Calculated properties

Formula, Symmetry, Theory, Remark, Longitudinal sound velocity vl (polycrystalline) [km s⁻¹], Polycrystalline shear wave velocity [km s⁻¹], θD from the mean sound velocity [K]
La3AlS, Pm-3m, PET-OMat-S (machine-learned potential), -, 4.181, 2.301, 238.5
ordered CsMg0.5Cd0.5Br3, Fm-3m, PET-MAD-S 1.6 (machine-learned potential), -, 3.262, 1.857, 192.6
BAl3P3Sb, Amm2, DFT (PBEsol), -, 6.936, 3.964, 484.0
ordered Mg0.4Cd0.6Se0.4S0.6, Cm, DFT (PBEsol), -, 4.284, 1.982, 227.0
ordered Rh2Al0.5Ga0.5Si2, C2/m, DFT (PBEsol), -, 6.093, 2.930, 403.0
yttrium gallium silicide (Y2GaSi2), Immm, DFT (PBEsol), -, 5.646, 3.276, 399.9
Sm2ZnGa, P4/mmm, DFT (PBEsol), -, 3.289, 1.893, 217.6
yttrium lutetium zirconium phosphide (YLuZrP3), Cmcm, DFT (PBEsol), doubtful: it relaxed to a cell whose proportions differ from the given one's by over 8%, 5.800, 3.460, 421.3
Mg2CdZnSe3S, Cm, DFT (PBEsol), -, 4.323, 2.049, 235.4
ordered NaBeAs0.25P0.75, Imm2, HSE06 hybrid DFT, -, 6.740, 4.145, 524.6
intermetallic MgLuCu2, Fm-3m, SevenNet-l3i5 (machine-learned potential), -, 3.895, 1.908, 247.2
intermetallic YCu2Ag2Zn2, Imm2, DFT (PBEsol), -, 4.242, 1.941, 258.9
W2TiCN2, Cm, DFT (PBEsol), -, 7.585, 4.611, 706.5
Sr2AgZn, Fm-3m, MACE-MPA-0 (machine-learned potential), -, 3.022, 1.778, 187.0
Hf2TaNb3C4, C2, DFT (PBEsol), -, 6.175, 3.611, 499.9
Sn2Si3Ge3, Pm, PET-OMat-S (machine-learned potential), -, 4.957, 2.948, 331.3
intermetallic TiV3, Fm-3m, PET-MAD-S 1.6 (machine-learned potential), -, 4.844, 1.223, 171.7
intermetallic Mo5Al, Cmmm, DFT (PBEsol), -, 6.210, 3.025, 408.9
intermetallic MnFe7, Fm-3m, MEAM (force field), -, 5.412, 2.415, 355.9
ordered In0.25Al0.75P0.5Sb0.25As0.25, Amm2, PET-MAD-S 1.6 (machine-learned potential), -, 5.326, 2.961, 338.5
silver germanide (Ag3Ge), Pm-3m, PET-OMAD-S (machine-learned potential), -, 3.618, 1.486, 195.3
TiWTaC3, Imm2, DFT (PBEsol), -, 7.275, 4.329, 655.3
SrGaSi, Pmmm, DFT (PBEsol), -, 5.141, 3.165, 364.5
Mg2GeS4, Fd-3m, SevenNet-0+D3(BJ) (machine-learned potential), -, 6.209, 3.120, 388.5